BaAu3Ge (P4/nmm) by r²SCAN → lowest plasmon 10.56 eV, width of hyperbolic range 0.00 eV
Pt$_2$YB (P6$_2$22, hexagonal) by r²SCAN → lowest plasmon 11.34 eV, width of hyperbolic range 0.00 eV